r²SCAN+rVV10 predicts that the reaction Mo(NMe2)4 → Mo(NMe2)3* + NMe2* (Mo(NMe2)4 = tetrakis(dimethylamido)molybdenum) on clean TiN(100) surface (1.16 nm² of surface per supercell) (remark: not checked against measurements) has a final-state energy with products adsorbed, relative to reactants at infinite separation of -3.15 eV.
optB88-vdW//rev-vdW-DF2 gives the reaction NH3* → NH2* + H* on Mo(321) (remark: not checked against measurements) a reaction energy for separately adsorbed reactants and products of -1.31 eV.
r²SCAN+rVV10//rev-vdW-DF2 gives the elementary step Si₃H₈(ad) → SiH₃SiH₂(ad) + SiH₃(ad) on TiSi(210) terminated by Si atoms (axis order b < c < a) (remark: not checked against measurements; an adsorbate has partly split) a reaction energy for separately adsorbed reactants and products of -0.70 eV.
rev-vdW-DF2 gives the dissociation of adsorbed SiHCH₃ into adsorbed CH₃ and SiH on Si-terminated ZrSi₂(021) (lattice parameters c < a < b) (remark: not checked against measurements) a reaction energy for separately adsorbed reactants and products of -0.39 eV.
optB88-vdW//rev-vdW-DF2 gives Cl abstraction from Cp2ScCl* by AlH₃* yielding Cp2Sc* and AlH₃Cl* on the Al/Sc termination of Al₃Sc(111) (remark: this method puts whole depositions too far uphill) a reaction energy for separately adsorbed reactants and products of 0.45 eV.
HSE06-D3(BJ)//r²SCAN+rVV10 with a ωB97M-V cluster correction gives the reaction Cl* + H* → HCl(g) (recombinative desorption) at two bonded surface atoms (Ge-Cl and Ge-H) on H/Ge(110) surface, H-covered everywhere but the reaction site (slab model with a 1.36 nm² lateral cell) (remark: not checked against measurements) a reaction energy with products at infinite separation of 2.19 eV, a surface reaction energy excluding product desorption of 1.87 eV and an energy required to desorb the gaseous product of 0.32 eV.
r²SCAN+rVV10 gives the reaction N-H* + MoO2Cl2 → N-MoO2Cl* + HCl at a full inhibitor layer of 1,2-ethanedithiol (bound by ethanedithiol + NH2* → C2H5S2* + NH3; 3.4 per nm²), less one molecule per cell, on amorphous Si₃N₄ with surface densities of 4.3 NH₂ and 4.3 NH per nm² (1.16 nm² of surface per supercell) (remark: not checked against measurements; its edge-sharing tetrahedra may be unusually reactive; one patch of a glass that a learned potential made; the reference layer relaxed to a lower form; the slab has a lower form) a final-state energy with products adsorbed, relative to reactants at infinite separation of -0.30 eV and a ΔE_r for non-interacting reactants going to non-interacting products of 0.06 eV.
r²SCAN+rVV10//rev-vdW-DF2 predicts that CH₃CNHC* dissociation to CH₃CNC* + H* at the (0001) surface of ruthenium (remark: not checked against measurements) has a reaction energy for separately adsorbed reactants and products of -0.22 eV.
optB88-vdW//rev-vdW-DF2 predicts that CHCHO* dissociation to C₂H₂* + O* at the (111) surface of iridium (remark: not checked against measurements) has a reaction energy for separately adsorbed reactants and products of -0.01 eV.
r²SCAN+rVV10 gives the reaction O-H* + MoCl5 → O-MoCl4* + HCl at a full inhibitor layer of butanethiol (bound by BuSH + OH* → C4H9S* + H2O; 2.7 per nm²), less one molecule per cell, on amorphous TiO₂ film surface with an areal OH density of 4.1/nm² (1.46 nm² of surface per supercell) (remark: not checked against measurements; one patch of a glass that a learned potential made; other bonds change too; the separated products may be too high) a ΔE_r for non-interacting reactants going to non-interacting products of -1.22 eV.
r²SCAN+rVV10//rev-vdW-DF2 predicts that the reaction OSiO* → SiO* + O* on Al-terminated Al3Ta(110) (remark: not checked against measurements) has a reaction energy for separately adsorbed reactants and products of 0.78 eV.
rev-vdW-DF2//r²SCAN+rVV10 gives the reaction SiH2Cl* → SiH2* + Cl* (decomposition of an adsorbed fragment; the group's Cl moves to a surface Ge atom that is three or more bonds from its site, and its Si atom bonds to a surface Ge atom that is two bonds from its site) at the two atoms of one dimer (Ge-SiH2Cl and Ge-Cl) on otherwise clean Si(001)-(2×1) with all first-layer atoms being Ge (slab model with a 2.36 nm² lateral cell) (remark: not checked against measurements) a reaction energy to the product, at the best site found of 0.09 eV.
r²SCAN+rVV10//rev-vdW-DF2 gives *SiHCl → *SiH + *Cl on Mo₃Si(110) (Si-terminated) (remark: not checked against measurements) a reaction energy for separately adsorbed reactants and products of 0.08 eV.
rev-vdW-DF2//r²SCAN+rVV10 predicts that the reaction MoO2Cl2 → MoO2Cl* + Cl* at a full inhibitor layer of ethanol (bound by EtOH → C2H5O* + H*; 5.1 per nm²), less one molecule per cell, on bare C54-TiSi2(001) (1.57 nm² cell) (remark: not checked against measurements; other bonds change too; the inhibitors move aside, over an unknown barrier; the slab has a lower form) has a final-state energy with products adsorbed, relative to reactants at infinite separation of -2.13 eV.
HSE06-D3(BJ)//r²SCAN+rVV10 gives the etch step *Zn + *OH + HBr(g) → *Zn-Br + H2O(g) (HBr turning OH into H2O, with its Br going to Zn) on OH-terminated a-InGaZnO₄, 6.9 OH/nm² (periodic surface cell, 1.16 nm² in area) (remark: not checked against measurements; one patch of a glass that a learned potential made; the surface is metastable, as it has a lower form) an energy change of reaction, separated reactants to products after desorption of -1.13 eV, a reaction energy from the separated reactants to the adsorbed products, before desorption of -1.28 eV and an E_des(product) of 0.15 eV.
HSE06-D3(BJ)//r²SCAN+rVV10 gives the etch step (*Si)2SiF2 + F(g) → (*Si)SiF3 + *Si• (F• breaking the Si-Si back bond; once the site has reacted with 1 F2) on Si(100)-(2×1):F with one F on each dimer atom (periodic surface cell, 1.18 nm² in area) (remark: not checked against measurements; its electronic state is in doubt) a ΔE from the separated reactants to the product of -3.86 eV.
RPBE//rev-vdW-DF2 gives the reaction RhCl(CO)(a) → Rh(CO)(a) + Cl(a) on RhSi(011) in the MnP structure with Si termination (axes b < a < c) (remark: this method puts whole depositions too far uphill) a reaction energy for separately adsorbed reactants and products of -0.39 eV.
r²SCAN+rVV10//rev-vdW-DF2 gives the reaction Rh(EtCp)(cod)* → Rh(cyclo[CH2CH2CHCHCH2CHCHCH])(EtCp)* + H* on Rh(211) (cod: 1,5-cyclooctadiene) (remark: this method puts whole depositions too far uphill; the slab's lower magnetic state isn't used) a reaction energy for separately adsorbed reactants and products of -1.14 eV.
r²SCAN+rVV10 gives the etch step *WO + *F → WOF(g) (the W is an adatom, and takes F from the terrace) on W(110) with 0.9 F/nm² on the terrace (periodic surface cell, 1.13 nm² in area) (remark: not checked against measurements; the open-shell product is less sure) a ΔE_rxn (to separated products) of 5.45 eV and an E_des(product) of 6.48 eV.
optB88-vdW//r²SCAN+rVV10 gives the reaction [C6H6N]* + HfCl4 → Cl* + [C6H6N]HfCl3 at a full inhibitor layer of aniline (bound by aniline → C6H6N* + ½ H2; 4.3 per nm²), less one molecule per cell, on bare NiAl(110) (0.92 nm² cell) (remark: not checked against measurements) a final-state energy with products adsorbed, relative to reactants at infinite separation of -1.05 eV and a ΔE_r for non-interacting reactants going to non-interacting products of 0.28 eV.
rev-vdW-DF2 predicts that the reaction SiI2OH* → SiIOH* + I* on Ru/Si-terminated CsCl-type RuSi(110) (remark: not checked against measurements) has a reaction energy for separately adsorbed reactants and products of 0.05 eV.
rev-vdW-DF2 predicts that the reaction of adsorbed Mo(NH₂)Cl₃ to form adsorbed Mo(HCl)(NH)Cl₂ at the molybdenum/nitrogen-terminated (001) face of beta-phase Mo₂N (remark: this method puts whole depositions too far uphill) has a reaction energy for separately adsorbed reactants and products of 2.29 eV.
r²SCAN+rVV10 predicts that the reaction BuPO3H2 → O2P(OH)Bu* + H* (by O-H scission, opening one of the surface's Si-O bonds; BuPO3H2 = butylphosphonic acid) on methylated a-SiO₂ (SiOCH model) with 2.8 Si-CH₃ and 1.4 OH per nm² (1.45 nm² of surface per supercell) (remark: not checked against measurements; one patch of a glass that a learned potential made; the slab may have a lower form) has a final-state energy with products adsorbed, relative to reactants at infinite separation of -0.59 eV.
rev-vdW-DF2//r²SCAN+rVV10 predicts that the reaction OH* + BuCCH → C6H9* + H2O (BuCCH = 1-hexyne) on amorphous HfO₂ film surface with an areal OH density of 6.7/nm² (1.19 nm² of surface per supercell) (remark: not checked against measurements; one patch of a glass that a learned potential made) has a final-state energy with products adsorbed, relative to reactants at infinite separation of -0.09 eV, a ΔE_r for non-interacting reactants going to non-interacting products of 0.70 eV and an energy of desorption of the volatile product of 0.80 eV.
optB88-vdW//r²SCAN+rVV10 gives the reaction Hf(NMe2)4 → Hf(NMe2)3* + NMe2* (Hf(NMe2)4 = tetrakis(dimethylamido)hafnium) at a full inhibitor layer of pyrrole (bound by pyrrole → C4H4N* + ½ H2; 4.0 per nm²), less one molecule per cell, on bare Cu(111) slab (1.48 nm² of surface per supercell) (remark: not checked against measurements; the inhibitors move aside, over an unknown barrier) a final-state energy with products adsorbed, relative to reactants at infinite separation of -1.55 eV.
r²SCAN+rVV10//rev-vdW-DF2 gives the reaction Ta((CH3)3CN)(N(CH3)2)3(NH)* + H* → Ta((CH3)3CN)(N(CH3)2)2(NH)* + HN(CH3)2* on N-terminated ε-TaN(10-11) (remark: this method puts whole depositions too far uphill) a reaction energy for separately adsorbed reactants and products of -0.52 eV.
HSE06-D3(BJ)//r²SCAN+rVV10 gives the reaction [C6H6N]* + MoCl5 → Cl* + [C6H6N]MoCl4 at a full inhibitor layer of aniline (bound by aniline + OH* → C6H6N* + H2O; 3.9 per nm²), less one molecule per cell, on amorphous Ta2O5 with 4.7 OH per nm² (1.27 nm² cell) (remark: not checked against measurements; in the adsorbed product the ligand only bridges to the surface; one patch of a glass that a learned potential made; the slab has a lower form) a final-state energy with products adsorbed, relative to reactants at infinite separation of -0.73 eV.
RPBE//rev-vdW-DF2 predicts that CH₃CH₂O* dissociation to CH₃CHO* + H* at the (0001) surface of cobalt (remark: not checked against measurements) has a reaction energy for separately adsorbed reactants and products of 0.53 eV.
RPBE//rev-vdW-DF2 predicts that the reaction CHCHCHCCH* → CHCHCCH* + CH* on Si-terminated hexagonal MoSi2(10-11) (remark: not checked against measurements) has a reaction energy for separately adsorbed reactants and products of -0.21 eV.
rev-vdW-DF2 gives the reaction CCN(a) → C2(a) + N(a) on PtSi(011), Si termination, b < a < c axis convention (remark: not checked against measurements; the surface itself rearranges) a reaction energy for separately adsorbed reactants and products of 1.91 eV.
RPBE//rev-vdW-DF2 predicts that the loss of one I atom from adsorbed Al(CH₂CHCH₂)I to the Al/Co-terminated CoAl(110) surface, leaving Al(CH₂CHCH₂)* and I* (remark: this method puts whole depositions too far uphill) has a reaction energy for separately adsorbed reactants and products of -0.41 eV.
rev-vdW-DF2 predicts that the reaction cyclo[CH(SiH2)CHCHCHCH]* → (Cp)* + SiH2* on Ni/Si-terminated NiSi(010) (axes b < a < c) (remark: not checked against measurements) has a reaction energy for separately adsorbed reactants and products of -0.28 eV.